When cubic AlMn<sub>2</sub>Mo in Fm-3m, no. 225 is calculated with DFT (r2SCAN), the ΔE<sub>f</sub> is -0.14 eV per atom.
Experiment gives NiO (Fm-3m) a formation enthalpy of -244.5 kJ/mol, or -1.2671 eV/atom (298 K). When NiO in P63/mmc is calculated with hybrid DFT (HSE06), the ΔE<sub>f</sub> is -1.40 eV per atom.